Simulation summary

According to r2SCAN, AlCd3Pt4 (space group #139) has a mean atomic volume of 16.4 Å3/atom.
According to AM05, MoNb2Ge2 (space group #127) has a mean atomic volume of 16.0 Å3/atom.
According to PET-OMat-S (machine-learned potential), CrAgTe2 (space group #166) has a mean atomic volume of 29.0 Å3/atom.
At the LDA level, BiBa (space group #187) shows a mean atomic volume of 42.6 Å3/atom.